Simulation summary

We ran HSE06 hybrid DFT on tausonite (SrTiO₃) and found that its calculated lowest direct bandgap is 3.71 eV. In the lab, SrTiO3 (Pm-3m) shows a smallest direct gap of 3.75 eV (cubic perovskite, Γ-Γ).
We ran HSE06 hybrid DFT on Mn3FeS6 (Pm) and found that its calculated lowest direct bandgap is 1.97 eV, its theoretical density is 3.66 g/cm³ and its E_compound − E_competing phases is 102 meV/atom.